{"compound": "vertical heterostructure of bottom WSe2 (AbA), middle MoSe2 (BcB) and top WSe2 (CbC) monolayers", "system": "registry given bottom first, anions in caps, strained to a shared lattice constant a", "method": "r²SCAN+rVV10", "remark": "not checked against measurements", "interlayer charge transfer (electrons moving from layer 1 up to layer 2) [×10¹² cm⁻²]": 2.44, "interlayer charge transfer (electrons moving from layer 2 up to layer 3) [×10¹² cm⁻²]": -0.96}